DFT results

Al(C2H5)2(EtCp) adsorbed on Al-terminated NiAl(100) | detailed balance with unit sticking on RPBE//rev-vdW-DF2 (remark: the same calculation in rev-vdW-DF2 missed its lab check on binding energies; an adsorbate's ring lies on the surface, and has nearly left its metal; some starts fell apart, so it may be short-lived) | log₁₀ of the desorption rate coefficient in s⁻¹ at 200 °C 10.7 | log₁₀ of the desorption rate coefficient in s⁻¹ at 300 °C 12.5 | log₁₀ of the desorption rate coefficient in s⁻¹ at 400 °C 13.7
adsorbed NH3 on Al-terminated Ni2Al3(10-11) | detailed balance with unit sticking on RPBE//rev-vdW-DF2 (remark: the same calculation in rev-vdW-DF2 missed its lab check on binding energies) | log₁₀ of the desorption rate coefficient in s⁻¹ at 200 °C 8.0 | log₁₀ of the desorption rate coefficient in s⁻¹ at 300 °C 9.2 | log₁₀ of the desorption rate coefficient in s⁻¹ at 400 °C 10.0
AlCl2I/D0_23-ZrAl3(110) (Al-terminated) | detailed balance with unit sticking on rev-vdW-DF2 (remark: this method missed its lab check on binding energies) | log₁₀ of the desorption rate coefficient in s⁻¹ at 200 °C -7.2 | log₁₀ of the desorption rate coefficient in s⁻¹ at 300 °C -3.0 | log₁₀ of the desorption rate coefficient in s⁻¹ at 400 °C -0.1